r2SCAN with the coupling to phonons run on Y2NiIn2Sn4 (Cmmm) finished: linear specific heat coefficient at the r2SCAN level = 12.44 mJ/(mol K²)
r2SCAN with the coupling to phonons run on Sc2SbO (Pmmn) finished: linear specific heat coefficient at the r2SCAN level = 5.18 mJ/(mol K²)
r2SCAN with the coupling to phonons run on TaTc (Pm-3m) finished: linear specific heat coefficient at the r2SCAN level = 1.12 mJ/(mol K²)
r2SCAN with the coupling to phonons run on NbTi4C4 (I4/m) finished: linear specific heat coefficient at the r2SCAN level = 13.38 mJ/(mol K²)